First-principles data

vdW-DF3-opt2 gives the Ba4GaO (100) surface [Pmn2_1, No. 31] (10.6 Å film) (remark: doubtful: it includes the strain energy of another functional's geometry) a surface energy of 0.34 J/m2.
GGA-PBEsol gives Ni2AuCu [I-4m2, No. 119] an elastic constant C12 of 184.4 GPa, an elastic constant C13 of 170.8 GPa, an elastic constant C33 of 253.9 GPa, an elastic constant C44 of 89.36 GPa, a largest spin moment on one atom of 0.326 μB and a Poisson's ratio (Hill average) of 0.360.
mBEEF predicts that Ag4Si2SeSTe4 [Cm, No. 8] has a mean electron mass of 0.16 m_e.
r²SCAN gives the (100) surface of TiPdNiAu [I-4m2] (11.5 Å film) a work function of 4.49 eV.
PET-OMat-S (machine-learned potential) predicts that ordered Ta3.5Nb0.5N3 [C2/m, No. 12] has a bulk modulus of 299 GPa.
PET-MAD-S 1.6 (machine-learned potential) gives a neutral Zr antisite on the Ir site in Zr3IrN [Cmcm, No. 63] (30-atom cell, from the pure elements) a defect formation energy of 3.32 eV.
r²SCAN+SOC gives L12 TiPd3 [Pm-3m] a density of states within about 0.4 eV of the Fermi level of 0.773 states/eV per atom.
r²SCAN+rVV10 predicts that Ag replacing Ti in B2 TiCo (1 in 16) has a density of states within about 0.4 eV of the Fermi level of 0.532 states/eV per atom, a spin polarisation near the Fermi level of 65.98 %, a net spin moment of the cell of 12.52 μB and a largest spin moment on one atom of 1.378 μB.